Computed values

Task: estimate the r2SCAN result for interstitial Si in zinc-blende ZnS (F-43m) (remark: this charge state isn't settled).
Answer: distance from the Si atom to its nearest neighbour, S (charge 0) 2.03 Å and distance from the Si atom to its nearest neighbour, S (charge -1) 2.10 Å